| Crystal | Space group | System | Functional | Remark | Maximum local spin moment [Bohr magnetons] |
|---|---|---|---|---|---|
| Na2MnCl4 | Pbam | (010) surface, 12.0 Å film | PBE | - | 4.323 |
| HfZr4O10 | I4/m | neutral oxygen vacancy (V_O) (next to 4 Zr), periodic cell with 45 atoms | PBE | - | 0.103 |
| FeGe2TaO6 | Fm-3m | - | RPBE | - | 0.910 |
| Mn2Sb(1 0 0) surface | P4/nmm | 3.9 Å thick layer | PBEsol | not the ground state | 3.149 |